Computed values

| Compound | System | Functional | Remark | ΔE_pass (molecular H₂ reference, E_F at 4H-SiC midgap, negative if exothermic) [eV] |
|---|---|---|---|---|
| Si vacancy with added 4 H near the interface of SiO2 on the polar faces of 4H-SiC | 0.7 Å into the 4H-SiC from interface 1, the Si face, (0001), of 4H-SiC against SiO2 | DFT (r2SCAN) | one site in one model; the defect moves or rebonds away from this site; includes a wider rearrangement of the stack; not checked against measurements | -5.86 |